{"formula": "barium neodymium niobate", "sg": "Fm-3m", "xc": "r²SCAN", "remark": "4f levels left out", "first-order pressure coefficient of the electronic gap [meV/GPa]": 19.4, "computed ∂E_g/∂(ln V) [eV]": -2.74, "computed hydrostatic deformation potential of the lowest direct gap (dE/d ln V) [eV]": -2.55, "bulk modulus of elasticity [GPa]": 141}
{"formula": "Ca2MgP2", "sg": "Cmc21", "xc": "r²SCAN", "first-order pressure coefficient of the electronic gap [meV/GPa]": -42.6, "computed ∂E_g/∂(ln V) [eV]": 2.20, "bulk modulus of elasticity [GPa]": 51.7}